First-principles data

gaseous Si(CF3)4, name: tetrakis(trifluoromethyl)silane by ωB97M-V without VV10//ωB97X-D3(BJ) → dipole moment 0.01 D
MFM capacitor at V = 0 (film: Pca21 Hf₀.₅Zr₀.₅O₂ (001), both electrodes: Mo (110)), 8 cation planes thick, ordered alloy, bcc Mo strained to fit the film, abrupt single-domain model, polarization counted from cubic fluorite, polarized from bottom to top, with one O vacancy between cation planes 6 and 7 from the bottom, on a site that is fourfold in the bulk, one per 79 Å², neutral cell by PBEsol with a finer k-mesh on r²SCAN+rVV10 geometries (remark: not checked against measurements) → uncorrected E_vac relative to O₂ at 0 K 5.79 eV
isolated slab with 5 metal-atom layers built from bulk non-polar Pbcn Hf₀.₅Zr₀.₅O₂ in the (111) orientation, hkl relative to a 4.9 Å × 5.7 Å × 5.2 Å cell, alternating Hf and Zr cation planes, each surface covered with 4 H₂O per 48 Å² cell by r²SCAN on r²SCAN+rVV10 geometries (remark: the same calculation in r2SCAN+rVV10 missed its lab check) → γ_surf (mean of both faces, relative to the crystal and free H2O at 0 K) -0.33 J/m^2, integral adsorption energy per H₂O, starting from the uncovered film (negative for exothermic uptake) -1.307 eV
Mn in place of Ti paired with a vacancy of O at the 180° domain wall on (100) in tetragonal PbTiO3, with a and b clamped to SrTiO3, charge 0, defect at (0.5, 0.5, 0.5) and (0.5, 0, 0.5) of the non-polar parent's cell, one defect per 65 Å² of wall by LDA on r²SCAN+rVV10 geometries (remark: not checked against measurements) → trapping energy of the defect at the domain wall, positive if attractive 0.480 eV, abs(ΔE) between the two domains 0.002 eV